Calculated properties

r2SCAN meta-GGA predicts that MnFe4Ge6(10-1) (C2) has a surface energy of 1.22 J/m2.
r2SCAN meta-GGA predicts that D019 Co3Pt(10-10) (P63/mmc) has a surface energy of 2.09 J/m2.